1. HfWB4 (Immm, no. 71), wavelength: 633, thickness: 10: DFT-PBEsol minimum plasma energy over polarizations 5.74 eV, ratio of the two largest principal plasma energies (smaller/larger) 0.99, spectral reflectance at 633 nm 71 %, −Re(ε)/Im(ε) at a wavelength of 633 nm 0.64, CIELAB L* 87, CIELAB a* -1
2. Pd26Al27 (Pm-3m, no. 221): DFT-r2SCAN E_form -0.88 eV atom⁻¹
3. AgBrF4 (C2/m, no. 12): r2SCAN+rVV10 shear modulus G 8.3 GPa, E-modulus 23.1 GPa
4. beta-PtO2 (Pnnm, no. 58): rev-vdW-DF2 volume per atom 10.9 Å³/atom